Simulation summary

Compound & Case & Theory & Remark & Result \\
\hline
Ga-site-doped GaP (F-43m) with 7.7×10²⁰ Tl atoms per cm³ (3.12% of that sublattice) & regularly spaced neutral dopants, constrained to the pristine r2SCAN cell, no SO coupling & r²SCAN & not checked against measurements & number of free charge carriers in the host bands per impurity atom 0.00 \\
cubic SrTiO$_3$ (Pm-3m) doped with Ce on 6.25% of the Ti sites (1.0×10²¹ cm⁻³) & regularly spaced neutral dopants, constrained to the pristine r2SCAN cell, no SO coupling & r²SCAN & not checked against measurements; forms that distort the whole host were lower & number of free charge carriers in the host bands per impurity atom 0.00 \\
InP:N (F-43m, [N] = 1.2×10²¹ cm⁻³, 6.25% of the P sublattice) & neutral dopants in a periodic supercell, lattice constants fixed at the undoped r2SCAN+rVV10 values, without SOC & HSE06 on r2SCAN geometries & not checked against measurements & number of free charge carriers in the host bands per impurity atom 0.00; theoretical E$_C$ − E$_V$ of the undoped host 1.393 eV; theoretical gap between occupied and unoccupied bands of the doped supercell at the sampled k-points 0.869 eV \\
P-3m1 HfS$_2$ doped with 6.2×10^20 cm^-3 Ta on Hf sites (4.17% substitution) & bulk layered crystal, periodic neutral dopants, undoped r2SCAN+rVV10 lattice, site symmetry -3m, no SOC & TASK on r2SCAN+rVV10 geometries & not checked against measurements; another form is close in energy, and other methods may prefer it; one dopant per cell can't show mixed charge states & number of free charge carriers in the host bands per impurity atom 0.00 \\
2H-phase WS$_2$ (P63/mmc) with 1.56% Cl-for-S substitution (dopant concentration 5.7×10²⁰ cm⁻³) & bulk layered crystal, periodic neutral dopants, undoped r2SCAN+rVV10 lattice, site symmetry m, no SOC & LAK on r2SCAN+rVV10 geometries & not checked against measurements; another form is close in energy, and other methods may prefer it; one dopant per cell can't show mixed charge states & number of free charge carriers in the host bands per impurity atom 0.00 \\
3C-SiC (space group F-43m) with 1.56% of the Si atoms replaced by Pb (7.6×10²⁰ cm⁻³) & regularly spaced neutral dopants, constrained to the pristine r2SCAN cell, no SO coupling & r²SCAN & not checked against measurements & number of free charge carriers in the host bands per impurity atom 0.00 \\
2H-MoSe2 (P63/mmc) with W on 4.17% of the Mo sites (6.7×10²⁰ cm⁻³) & bulk layered crystal, periodic array of neutral dopants, at the undoped r2SCAN+rVV10 lattice, no spin-orbit coupling & LAK on r2SCAN+rVV10 geometries & not checked against measurements & number of free charge carriers in the host bands per impurity atom 0.00 \\
Zn-site-doped ZnTe (F-43m) with 5.6×10²⁰ Ga atoms per cm³ (3.12% of that sublattice) & neutral dopants in a periodic supercell, lattice constants fixed at the undoped r2SCAN+rVV10 values, without SOC & LAK on r2SCAN geometries & not checked against measurements; one dopant per cell can't show mixed charge states & number of free charge carriers in the host bands per impurity atom 0.00 \\